First-principles data

[Boltzmann equation in the hybrid HSE06] α-SrSiO3: relative coherence contribution to the lattice thermal conductivity at room temperature (BTE, HSE06) = 15.01 %, maximum-to-minimum directional phonon thermal conductivity ratio at room temperature from HSE06 = 1.4, smallest eigenvalue of the HSE06 κl tensor at room temperature = 2.07 W/m·K, mean phonon Γ/ω (HSE06, 300 K) = 2.8 %, orientationally averaged κph at room temperature from the BTE with HSE06 force constants = 2.38 W/m·K
[HSE] In3AlBi4 (P-43m): calculated density = 6.83 g/cm3, decomposition energy (negative if stable) = 7 meV per atom
[r²SCAN] Ba2GeSe (Cmcm): cutoff MFP giving half of the total lattice thermal conductivity at room temperature by the BTE with the r2SCAN meta-GGA = 25.6 nm, fractional four-phonon contribution to the inverse lifetime of heat-carrying phonons at room temperature from Boltzmann transport theory at the r2SCAN level = 9.7 %
[a fit to the RPA's screening (on r²SCAN's bands)] NdCuO2 (R-3m): range-separation parameter μ = 1.28 Å⁻¹
[HSE06+D3] BiBr2Cl (C2/m): formation energy = -0.9 eV/atom
[G0W0 from r²SCAN] Zr3GeSi (Cmmm): τe at 2 eV (G₀W₀) = 7.5 fs, G0W0 electron inelastic mean free path at 2 eV = 3.0 nm, G0W0 electron inelastic mean free path at 5 eV = 0.6 nm, τh at 2 eV (G₀W₀) = 4.7 fs, inelastic mean free path (IMFP) of 2 eV holes from G₀W₀ = 1.1 nm
[GGA-PBEsol] W2RbO6 (Fd-3m): formation energy = -2.2 eV/atom
[r²SCAN] Ta12Na3O31 (Pm): variation of reflectance R with polarisation at 633 nm = 1 points, mean interband contribution to Im ε between 800 and 2500 nm = 0.0, ⟨σ_abs⟩/V over the 700–1350 nm band for a small sphere in H₂O = 0.292 μm² per μm³, ⟨σ_abs⟩/V over the 400–700 nm band for a small sphere in H₂O = 0.2 μm² per μm³